DFT results

a-HfO₂ with a surface OH coverage of 6.7 per nm², reaction HfCl4 → HfCl3* + Cl* at a full inhibitor layer of butyltrihydroxysilane (bound by Si(nBu)(OH)3 + OH* → SiC4H11O3* + H2O; 4.2 per nm²), A = 1.19 nm², P = 10 Pa by transition-state theory on HSE06-D3(BJ)//r2SCAN+rVV10 (remark: not checked against measurements; a lower path may exist; from a constrained structure, not a true saddle; one patch of a glass that a learned potential made; the product can fall back, so it assumes a further step that takes 1 s; the reference layer relaxed to a lower form; the top is only an upper limit; the top may be a constrained point on the way into the layer; with estimated vibrations) => log10 of the net rate per site in s⁻¹ at 150 °C, ignoring competing reactions -12.7, log10 of the net rate per site in s⁻¹ at 250 °C, ignoring competing reactions -12.9, log10 of the net rate per site in s⁻¹ at 350 °C, ignoring competing reactions -13.0
bare TiN(100), reaction TiCl4 → TiCl3* + Cl* at a full inhibitor layer of acetylacetone (enol) (bound by Hacac → C5H7O2* + ½ H2; 3.4 per nm²), less one molecule per cell,, 1.78 nm² cell, gas at 10 Pa by transition-state theory on optB88-vdW//r2SCAN+rVV10 (remark: not checked against measurements; from a constrained structure, not a true saddle; the adsorbed precursor is ionized, so this holds only at about one per cell; the rate leaves out the wait in a deeper state, so may be far too fast; the top may be a constrained point on the way into the layer; with estimated vibrations) => Arrhenius activation energy for reaction from the adsorbed state (250 °C) 0.12 eV, log10 of the first-order rate constant for reaction of the adsorbed species, in s⁻¹, at 250 °C 10.4
bare Ru(0001), H2 adsorbed on a full inhibitor layer of 1,3-dimethylimidazol-2-ylidene (bound by IMe → C5H7N2* + ½ H2; 3.8 per nm²), 1.57 nm² cell by r2SCAN+rVV10 => change in the cell's dipole moment on adsorption (positive if its positive end points outward) 0.00 e Å, ΔΦ_ads 0.00 eV, ΔZPE for adsorption 0.04 eV, ΔS_ads^harm at 250 °C, 1 bar -63 J/(mol K)
hydroxylated SiO₂(101) in the α-cristobalite phase with 4.9 single (Q³) silanol sites per nm², reaction Ru(PhEt)(Et-chd) → Ru(PhEt)* + Et-chd (with further changes of bonds; Ru(PhEt)(Et-chd) = (1-ethyl-1,4-cyclohexadiene)(ethylbenzene)ruthenium), 1.63 nm² supercell by ωB97M-V//r2SCAN+rVV10 (remark: not checked against measurements) => ΔE, separated reactants → separated products, annealed surface 0.27 eV
W(110) (clean surface), (diisopropylamino)silane adsorbed on a full inhibitor layer of aniline (bound by aniline → C6H6N* + ½ H2; 2.7 per nm²), less one molecule per cell,, 1.48 nm² supercell by transition-state theory on optB88-vdW//r2SCAN+rVV10 (remark: not checked against measurements; with estimated vibrations) => Arrhenius desorption activation energy of the intact molecule at 250 °C 3.24 eV, log10 of the rate coefficient for molecular desorption in s⁻¹ at 150 °C -19.9, log10 of the rate coefficient for molecular desorption in s⁻¹ at 250 °C -12.5, log10 of the rate coefficient for molecular desorption in s⁻¹ at 350 °C -7.5
bare Cu(111), reaction TiI4 → TiI3* + I*, 0.88 nm² cell, gas at 10 Pa by transition-state theory on r2SCAN+rVV10 (remark: this method missed its lab check on sticking probabilities; the product can fall back, so it assumes a further step that takes 1 s) => log10 of the net rate per site in s⁻¹ at 150 °C, ignoring competing reactions -1.7, log10 of the net rate per site in s⁻¹ at 250 °C, ignoring competing reactions -1.3, log10 of the net rate per site in s⁻¹ at 350 °C, ignoring competing reactions -1.1, log10 of the net rate per site in s⁻¹ at 450 °C, ignoring competing reactions -0.9
O-MoO₂Br*-bearing amorphous TiO₂ surface with 4.1 OH per nm², made by O-H* + MoO₂Br₂ → O-MoO₂Br* + HBr, reaction MoO2Br* + H2 → MoHOBr(OH)*, 1.46 nm² supercell by ωB97M-V//r2SCAN+rVV10 (remark: not checked against measurements; one patch of a glass that a learned potential made; the precursor's own reaction is doubtful) => activation barrier from the adsorbed state 1.75 eV, transition-state energy relative to the separated reactants 1.65 eV, reaction energy from the separated reactants to the adsorbed products -0.26 eV
amorphous Al₂O₃ surface with 7.2 F atoms per nm², reaction F* + HfCl4 → Cl* + HfFCl3 at a full inhibitor layer of aniline (bound by aniline → aniline*; 0.9 per nm²), 1.11 nm² supercell by r2SCAN+rVV10 (remark: one patch of a glass that a learned potential made; the slab has a lower form) => length of the reacting Hf–F bond in the transition-state structure 2.15 Å, length of the reacting Cl–Al bond in the transition-state structure 2.99 Å, length of the reacting Hf–Cl bond in the transition-state structure 2.49 Å, length of the reacting F–Al bond in the transition-state structure 1.73 Å
clean NiSi(010) (Pnma setting, b the shortest axis), reaction Hf(NMe2)4 → Hf(NMe2)3* + NMe2* (Hf(NMe2)4 = tetrakis(dimethylamido)hafnium) at a full inhibitor layer of aniline (bound by aniline → C6H6N* + H*; 2.7 per nm²), less one molecule per cell,, A = 1.13 nm², P = 10 Pa by transition-state theory on rev-vdW-DF2//r2SCAN+rVV10 (remark: not checked against measurements; an unconfirmed saddle; the slab has a lower form; with estimated vibrations) => log10 of the first-order rate constant for reaction of the adsorbed species, in s⁻¹, at 250 °C 0.0